fluorite-type PtSn2 (Fm-3m) was studied in HSE, where its density of states within about 0.2 eV of the Fermi level equals 0.285 states/eV per atom and its mean Fermi velocity equals 10.34 10⁵ m/s. Within r²SCAN, the (10-10) surface of Sc3RuGa2Al3 (P-62m) (22.9 Å film) is found to have a density of states within about 0.2 eV of the Fermi level of 0.572 states/eV per atom. In3Se4(110) surface (C2/m, #12) (3.8 Å slab) was studied in HSE03 (remark: doubtful: a missing or small moment may come from starting with too little spin, or none), where its density of states within about 0.2 eV of the Fermi level equals 0.795 states/eV per atom. Within HISS, AlPt5 (C2/m, #12) is found to have a density of states within about 0.2 eV of the Fermi level of 0.537 states/eV per atom. Within SOGGA, AsTiV (P4/nmm, #129) is found to have a density of states within about 0.2 eV of the Fermi level of 0.825 states/eV per atom. The (11-20) surface of BaGaAl (P-6m2) (17.7 Å film) was studied in r²SCAN, where its density of states within about 0.2 eV of the Fermi level equals 0.628 states/eV per atom. Within SOGGA, AgAuHf (P4/mmm, #123) is found to have a density of states within about 0.2 eV of the Fermi level of 0.504 states/eV per atom. Within DFT-LDA, AgCa2Cu2(010) surface (C2/c, #15) (5.6 Å slab) (remark: doubtful) is found to have a density of states within about 0.2 eV of the Fermi level of 0.475 states/eV per atom. Within GGA-PBEsol, BPdPt2(100) surface (Cmcm, #63) (6.7 Å slab) (remark: doubtful) is found to have a density of states within about 0.2 eV of the Fermi level of 0.449 states/eV per atom. Within HISS, AgIn2Ni2(10-10) surface (P-3m1, #164) (11.2 Å slab) is found to have a density of states within about 0.2 eV of the Fermi level of 0.352 states/eV per atom. The (110) surface of ZrPtZn2 (F-43m) (8.9 Å film) was studied in GGA-PBEsol, where its density of states within about 0.2 eV of the Fermi level equals 0.752 states/eV per atom. AlSc4Zn3(11-20) surface (R-3m, #166) (7.0 Å slab) was studied in r²SCAN, where its density of states within about 0.2 eV of the Fermi level equals 0.840 states/eV per atom. Within AM05, the (11-20) surface of Co3Cu (R-3m) (3.7 Å film) is found to have a density of states within about 0.2 eV of the Fermi level of 1.353 states/eV per atom and a largest spin moment on one atom of 1.907 μB. Within GGA-PBEsol, BaCuSi (P4/nmm, #129) is found to have a density of states within about 0.2 eV of the Fermi level of 0.553 states/eV per atom, a shear modulus (Hill average) of 13.71 GPa, a Young's modulus (Hill average) of 33.64 GPa, an elastic constant C11 of 89.65 GPa, an elastic constant C12 of 0.70 GPa and an elastic constant C13 of 9.19 GPa. Within HSE, Au2PdSn6(100) surface (C2/m, #12) (20.2 Å slab) is found to have a density of states within about 0.2 eV of the Fermi level of 0.386 states/eV per atom. Within HSE, C2Ga2Mo3V(11-20) surface (P3m1, #156) (4.5 Å slab) (remark: doubtful: the average over energy may be far from the value at the Fermi level itself, and can even change the other way) is found to have a density of states within about 0.2 eV of the Fermi level of 0.389 states/eV per atom.